According to PBEsol on HSE06 geometries, a complex of substitutional calcium on the gallium site and substitutional manganese on the gallium site in hexagonal gallium nitride (charge 0, spin 3/2, about Cs symmetry, nucleus: Ga with 4 N at 1.94 to 2.03 Å, 3.15 Å from the atom with the most spin) (remark: the isotropic part lacks core polarization) has an A_iso(⁶⁹Ga) of 17.6 MHz and a ⁶⁹Ga anisotropic hyperfine parameter b (A∥ = a + 2b) of 1.05 MHz.